## SiGe (Pmma), (001) surface, 5.6 Å film, hydrogen-capped
PBE results
theoretical band gap: 1.88 eV
observed: Si0.5Ge0.5 (alloy, amorphous): optical gap = 1.45 eV (film, hydrogenated a-Si,Ge:H, about 50 at.% Ge, glow discharge, Tauc plot)

## hafnium zirconium titanium oxide HfZrTi2O8 (I-4m2, No. 119), neutral Hf on the Ti site (site 2 of 2), 36-atom cell
PBEsol results
mean outward shift of the defect site's first shell of neighbours: 0.100 Å
largest shift of a host atom: 0.108 Å

## CoNiCu (Imm2), (010) surface, 7.0 Å film
PET-OMat-S (machine-learned potential) results
surface energy: 2.17 J/m2

## tetragonal FeTe (P4/nmm, No. 129), two-dimensional crystal, 1 layer
PBE+D3(BJ) results
net magnetic moment: 0.97 μB/atom

## barium silver tin selenide BaAg2SnSe4 (I222, No. 23), (010) surface, 7.4 Å film
AM05 results
remark: doubtful: it includes the strain energy of another functional's geometry
surface energy: 0.21 J/m2

## Mo, (001) surface, 9.4 Å film
LDA results
work function: 4.29 eV
observed: work function = 4.5 eV (single crystal, (001) face, thermionic emission)

## lautite (CuAsS) (Pnma), (001) surface, 8.0 Å film
PBE+D4 results
work function: 4.83 eV

## Cu, (110) surface, 8.8 Å film
PBEsol results
work function: 4.46 eV
observed: work function = 4.48 eV (fcc, single crystal, (110) face, photoemission)

## L12 Ni3Mn, (111) surface, 8.1 Å film
PBEsol results
net magnetic moment: 1.30 μB/atom

## potassium lanthanum telluride KLaTe2 (R-3m, No. 166), neutral La on the K site, 28-atom cell
PBE results
mean outward shift of the defect site's first shell of neighbours: -0.207 Å
largest shift of a host atom: 0.215 Å

## NaLiNb2Br12 (Pc), sheet, 2 layers
PBE+D3(BJ) results
hole mass (harmonic mean over directions): 1.609 m_e

## cesium rubidium hydride CsRbH2 (R-3m, No. 166), neutral Rb on the Cs site, 28-atom cell, from the pure elements
r2SCAN results
remark: doubtful: it includes the strain energy of another functional's geometry
formation energy: -0.03 eV

## aluminum indium nitride AlInN2 (P-4m2, No. 115)
PBEsol results
elastic Debye temperature: 536.1 K

## monoclinic NaNiO2, (100) surface, 10.0 Å film
vdW-DF-cx results
remark: doubtful
density of states within about 0.2 eV of the Fermi level: 0.234 states/eV per atom
spin polarisation near the Fermi level: -42.66 %

## Zr2As3P (Pm, No. 6), neutral P vacancy defect (7-fold site), 24-atom cell, from the pure elements
r2SCAN results
remark: doubtful: it includes the strain energy of another functional's geometry
formation energy: 2.64 eV

## hafnium titanium nitride HfTiN2 (Pmmn, No. 59), (001) surface, 12.5 Å film
PBE results
surface energy: 2.69 J/m2